Computed values

| Formula | Space group | System | Theory | Remark | Result |
|---|---|---|---|---|---|
| an adatom of Si on free-standing monolayer 1T-PtSe2 | - | - | HSE | - | most stable charge with Fermi level in mid gap 0.00 e; highest stable charge 0.00 e; lowest stable charge -1 e |
| wurtzite gallium mononitride | #186 | Li(Ga)-Liᵢ, charge 0, spin 1/2, about Cs symmetry, nucleus: Ga with 4 N at 1.91 to 1.97 Å and 1 Li at 2.62 Å, 1.97 Å from the atom with the most spin, mean of 2 alike | r2SCAN on HSE06 geometries | - | quadrupole coupling eQVzz/h of ⁶⁹Ga 18.0 MHz; net spin on the atom (in its Voronoi cell) -0.005 electrons |
| Al2SbAs | P-4m2 | interstitial C, an ordered alloy | HSE | a lower state may be missing; this method missed its lab check on levels | zero phonon line (hole capture at charge -1) 0.95 eV; relaxation energy (hole capture at charge -1) 0.39 eV; mean phonon energy (hole capture at charge -1) 35 meV; classical barrier to nonradiative capture (hole capture at charge -1) 0.20 eV; emission peak if radiative (hole capture at charge -1) 0.56 eV; emission width at 300 K (hole capture at charge -1) 0.36 eV |
| Ni₃Si (trinickel silicide) | #221 | Ta(Si) | optB86b-vdW on r2SCAN geometries | not checked against measurements | solution energy (against bulk Ta and bulk Si) 0.56 eV |
| the aqueous equilibrium [Ga(H2O)6]³⁺ + C5H8NO2⁻ ⇌ [Ga(C5H8NO2)(H2O)4]²⁺ + 2 H2O | - | ligand, in any protonation state: L-prolinate | LC-ωPBE-D3(BJ)/SMD//B3LYP-D4 with no outer waters | the same calculation in ωB97M-V/SMD missed its lab check; the method's mean absolute error on like measurements is 10.4 log units | log10 of the binding constant at 25 °C 23.4 |
| first transition state in the aqueous cleavage of the Ge-Ge bond of GeH(OH)2-GeH3 (a cluster model of germanium) by water (helped by NH3) | - | 3 further explicit waters, etchant at 1 mol/L, associative path; at this point: Ge-O forms and H transfer | ωB97M-V/SMD//B3LYP-D4 | - | Ge-Ge Wiberg bond order (bond to the leaving group) 0.94; intrinsic atomic orbital charge on the central Ge 1.02 e; intrinsic atomic orbital charge on the leaving Ge 0.25 e; Ge-O Wiberg bond order (forming bond) 0.36 |
| a-InZnO (In:Zn = 1:5) | - | Zn atom (neighbours O at 1.93, 1.96, 2.02 and 2.09 Å; nearest metal Zn at 2.74 Å), defect-free, melt-quenched sample 4 | HSE06 ΔSCF on r2SCAN geometries | not checked against measurements; a learned potential made the glass | core-level Zn 2p binding-energy shift (relative to its element's mean in the defect-free film) -0.12 eV |
| ALD surface step MoO₂Cl₂* + Al* → MoO₂Cl* + AlCl* on Mo(321) with 5.4 nm⁻² of preadsorbed Al | - | supercell area of 1.11 nm² | RPBE//rev-vdW-DF2 | - | energy of the transition state less that on the clean surface, both relative to the gas 1.60 eV |
| a free-standing (011) film of 8 cation layers cut from polar orthorhombic (Pca21) Hf0.5Zr0.5O2 | - | polar axis c, Hf and Zr in alternate planes, with 3 × (O added as a peroxide) on each face per 37 Å² cell | one-shot HSE06 on r2SCAN+rVV10 orbitals and geometries | not checked against measurements; the bare film is only metastable | change in ionisation energy from the bare film (from the bulk band edge, mean of both faces) 2.11 eV |
| rutile titanium(IV) oxide | #136 | Pt(Ti), charge +1, spin 1/2, about C1 symmetry, nucleus: Ti with 6 O at 1.82 to 2.12 Å, 2.12 Å from the atom with the most spin | DD-PBE0 on HSE06 geometries | not checked against measurements | quadrupole coupling eQVzz/h of ⁴⁷Ti -22.5 MHz |
| a-InGaO (In:Ga = 1:1) | - | O atom (bonded to 2 In and 1 Ga; 3.04 Å from the defect) at an O vacancy (charge 0; the missing O was bonded to 3 In and 1 Ga; nearest metals In at 1.6 Å, In at 2.0 Å, Ga at 2.4 Å, In at 2.4 Å and In at 3.7 Å) | LAK on r2SCAN geometries | such values missed their lab check; a learned potential made the glass | quadrupole coupling C_Q of ¹⁷O 4.85 MHz |
| gas-phase protolysis Ru(CH3)Cp(CO)2 + HBr → RuCpBr(CO)2 + CH4 | - | - | PBE0-D3(BJ)//ωB97X-D3(BJ) | the same calculation in ωB97M-V missed its lab check on activation energies | transition-state enthalpy at 298 K (relative to the separated reactants, singlet path, step 1 of 2) 61.0 kJ/mol |
| Al (aluminium) | #225 | F_Al–N_i pair (with F off-center), 108-site supercell, pair separation 2.74 Å, 1 common host neighbor, F coordinated by 3 Al and N by 4 Al | RPBE on rescaled r2SCAN geometries | not checked against measurements; may include binding to the vacancy beside F; the interaction reaches far, so further shells and periodic images may matter | binding energy (positive if they attract) 0.276 eV |
| hexagonal La2O3 | P-3m1 | Zn on La's site, charge 0, spin 1/2, about Cs symmetry, nucleus: La with 7 O at 2.34 to 2.79 Å, 2.75 Å from the atom with the most spin, mean of 2 alike | HSE | a lower, rearranged state exists | net spin on the atom (in its Voronoi cell) -0.004 electrons; net d spin on the atom (in its PAW sphere) -0.002 electrons |
| H/Cu(111) at a coverage of 6.1 atoms/nm² | - | recoil ejection of Cu from the surface, kick along the outward normal to the Cu atom, which has 9 Cu-Cu and 2 Cu-H bonds to the surface and lies 0.94 Å below the highest atom, 0.66 nm² cell at 0 K, one trajectory after a recoil of 5.279 eV, the departing fragment being the kicked atoms with any ligands that hung on them, less any that have broken away | r2SCAN molecular dynamics | - | kinetic energy of the departing fragment along the normal (at 13.99 fs) 4.97 eV; kinetic energy of the departing fragment along the normal (at 27.19 fs) 4.54 eV; kinetic energy of the departing fragment along the normal (at 40.39 fs) 3.86 eV; kinetic energy of the departing fragment along the normal (at 55.79 fs) 2.91 eV; kinetic energy of the departing fragment along the normal (at 73.39 fs) 1.99 eV; kinetic energy of the departing fragment along the normal (at 99.79 fs) 0.86 eV |
| OH⁻-mediated Ge–O bond scission in the GeO₂ model cluster Ge(OH)₃-OGe(OH)₃ in water | - | with 2 extra explicit water molecules and 1 M etchant, via an associative route | ωB97M-V/SMD//B3LYP-D4 | this method missed its lab check | Gibbs energy barrier at 25 °C (largest rise from the reactants or any minimum reached first) 33.2 kJ/mol; log10 of the Eyring rate per bond in s⁻¹ (25 °C, 1 mol/L of etchant) 7.0 |
| bixbyite Dy2O3 | - | Dy-site Co, on the 8a site with 6 O neighbours at a mean 2.28 Å, in the growth that favours it most, with chemical potentials relative to the elements of -1.86 eV for Co and -7.83 eV for Dy | r2SCAN with HSE06 band edges | an unsure finite-size correction; the guest's 4f shell is frozen; not checked against measurements | formation energy with Fermi level at valence band top (charge -4) 20.81 eV |
| gaseous GeH2(NCMe) | - | name: (acetonitrile)dihydridogermanium | G0W0@ωB97X-D3(BJ)//ωB97X-D3(BJ) | not checked against measurements | binding energy of occupied level 8 (counted from the highest, with levels of like energy grouped) 26.0 eV; binding energy of occupied level 9 (counted from the highest, with levels of like energy grouped) 30.0 eV |
| In-Ga-Zn oxide (amorphous, 3:2:1 metal atomic ratio) | - | Zn atom (bonded to 5 O; 2.90 Å from the defect) at an O vacancy holding one H (charge -1; as H on metal; the missing O was bonded to 2 In, 1 Ga and 1 Zn; nearest metals Ga at 1.6 Å, In at 2.1 Å, In at 2.2 Å, Zn at 2.9 Å and Zn at 3.0 Å) | HSE06 on r2SCAN geometries | such values missed their lab check; a learned potential made the glass; it may ionize in a larger cell; metals trap two of the electrons, and in HSE06 such forms are almost never as stable as charge +1 | quadrupole coupling C_Q of ⁶⁷Zn 30.6 MHz |
| α-cristobalite SiO2(101) with 4.9 single silanols per nm² | - | reaction O-Ni(C5H5)* + H2O → O-Ni(OH)* + CpH (co-reactant's ligand exchange; following O-H* + NiCp2 → O-Ni(C5H5)* + CpH; the grafted Ni is bonded to one O of the surface), 1.63 nm² cell | r2SCAN+rVV10 | this method missed its lab check on barriers; a higher saddle may lie on the way | activation barrier (from the adsorbed state) 1.22 eV; transition-state energy (relative to the separated reactants) 0.38 eV; reverse barrier (from the adsorbed products) 0.42 eV; overall barrier (largest rise from any state to a later one, desorption included) 1.55 eV |
| wurtzite AlN | P63mc | Ca on Al's site next to interstitial H, charge +1, spin 1/2, about C1 symmetry, nucleus: N with 4 Al at 1.86 to 1.90 Å, 2.8 Å from the atom with the most spin | r2SCAN on HSE06 geometries | in a test radical the isotropic part was over 25% off the all-electron value | isotropic ¹⁴N hyperfine coupling a 5.11 MHz; axial ¹⁴N hyperfine coupling b (A∥ = a + 2b) 3.67 MHz |
| TiN (titanium(III) nitride) | #225 | open-type step running in the [112̄] direction on the (111) facet with titanium termination, unreconstructed single-layer step, (243) vicinal, 8.9 Å terraces, second-lowest-energy PBEsol edge termination at midway chemical potentials, least-coordinated atom Ti with 2 neighbours, stoichiometric | r2SCAN+rVV10 on rescaled PBEsol geometries | run without spin, though a magnetic state lies lower; such dipoles came out smaller than the few measured ones | step dipole moment per period (positive if it lowers the work function) 1.117 D |
| individual Pd atom on the (111) surface of Au | - | - | GGA-PBEsol | the same calculation in r2SCAN+rVV10 missed its lab check on barriers | hopping diffusion barrier in the easiest direction 0.138 eV |
| gas-phase reaction MoO2Br2 + Si(NH2)(OSiH3)3 → MoO(OSi(OSiH3)3)(NH2)Br2 | - | second reactant: a molecular model of an amino group on oxide; surface modeled: silicon oxynitride | ωB97X-D3(BJ) | the new group bends back onto the metal, which a surface may not allow | Si-N distance (broken bond, in the product) 4.13 Å; Si-N Mayer bond order (broken bond, in the product) 0.00; Mo-N distance (new bond in the product) 1.89 Å; Mo-N Mayer bond order (new bond in the product) 1.44; Si-O distance (new bond in the product) 1.64 Å; Si-O Mayer bond order (new bond in the product) 1.12 |
| one Sb adatom at the triangular-microfaceted B step of the Ti(0001) surface | - | - | transition-state theory on r2SCAN+rVV10 with PBEsol's prefactor | this method missed its lab check on barriers; the prefactor is assumed, and may be tenfold off | rate per path of descending the step by exchange (25 °C) 2.5e+09 s⁻¹; rate per path of descending the step by exchange (100 °C) 9.6e+09 s⁻¹; rate per path of descending the step by exchange (250 °C) 4.4e+10 s⁻¹ |
| reaction Rh(acac)(CO)2* + O* → Rh(CO)2* + CH3C(O)2CHC(CH3)O* on Rh(211) precovered with 7.9 O per nm² | - | 1.78 nm² cell, acac: acetylacetonate | optB88-vdW//rev-vdW-DF2 | the same calculation in rev-vdW-DF2 missed its lab check on clean surfaces' barriers; the surface itself rearranges; the layer rearranges into a higher form than its reference, and a lower one may exist; the barrier may be too low, as DFT didn't follow the whole path; DFT didn't follow the whole path | activation barrier from the separately adsorbed reactants 1.51 eV |
| (0001)-oriented β-Si₃N₄ covered by OH and NH species at respective areal densities of 6.0 and 6.0 per nm² | - | etch step (*N)SiF3 + HCl(g) → *NH + SiClF3(g) (HCl breaking the last Si-N back bond; once the site has reacted with 2 HF), cell area 1.50 nm² | transition-state theory on rev-vdW-DF2//r2SCAN+rVV10 | r2SCAN+rVV10 missed its lab check on barriers; a higher saddle may lie on the way; a proton is already shared or passed in the adsorbed state; other bonds change too; the reference surface relaxed to a lower form; the surface is metastable, as it has a lower form | log10 of the rate constant of crossing the barrier in s⁻¹ (from the adsorbed state, 25 °C) -8.4; log10 of the rate constant of crossing the barrier in s⁻¹ (from the adsorbed state, 250 °C) 0.8; log10 of the rate constant of crossing the barrier in s⁻¹ (from the adsorbed state, 600 °C) 5.7 |
| Ge vacancy with added H near the interface of pseudomorphic Si0.5Ge0.5 on Si(001) | - | within Si₀.₅Ge₀.₅, 3.5 Å from interface no. 1 | HSE | one site in one model; not checked against measurements | passivation reaction energy (negative if exothermic) exchanging atoms with H2 molecules (Fermi level at mid-gap of Si0.5Ge0.5) -0.53 eV |
| CuAlP₂Se₆ monolayer with the CuInP₂S₆ prototype structure | - | in a form with the mobile ion in the middle plane, moved towards the other metal, on the polar form's lattice | r²SCAN | not checked against measurements | energy relative to the polar form 103.41 meV per 10-atom cell |
| an As dangling bond (backed by two Ga and one Al) with added NH2 near the interface of Al2O3 on As-terminated GaAs(001) | - | 1.0 Å into the GaAs from interface 2, the lower As-terminated (001) face of GaAs against Al2O3 | r²SCAN | one site in one model; the site was built around H, so may be tight; a lower structure may be missing; the passivant also bonds to other atoms; includes a wider rearrangement of the stack; not checked against measurements | binding energy (positive if bound) relative to a free NH2 radical (charge +1 before and after) 0.37 eV |
| (100) surface of Si₀.₅Ge₀.₅ in the 2×1 reconstruction with one H at each end of every dimer | - | etch step (*Ge)(*Si)(*SiH)GeF + HF(g) → (*Ge)(*Si)GeF2 + *SiH2 (HF breaking the Ge-Si dimer bond), bond cleavage at the Ge initially bound to F (1.77 Å), Si (2.40 Å), Si (2.46 Å) and Ge (2.44 Å), the broken bond being 2.46 Å long, 1.22 nm² cell | HSE06-D3(BJ)//r2SCAN+rVV10 | not checked against measurements; one random arrangement of the alloy | adsorption energy before reaction (negative if bound) -0.49 eV; reaction energy (from the separated reactants to the product) -0.60 eV |
| Ru substituting for Sc at the coincidence interface of Al₃Sc(111) with Ti-terminated TiN(111) | - | interfacial solute density of one atom per 0.87 nm², 1:4 surface cells in coincidence at 0°, TiN side strained by -3.4% and -3.4% | RPBE | the same calculation in r2SCAN missed its lab check; an idealized interface, with no sites tried inside the TiN; the conductor would break within itself first | Rice-Wang change in the work of separation per solute atom (negative if embrittling) (solute on the TiN fracture surface) 2.37 eV |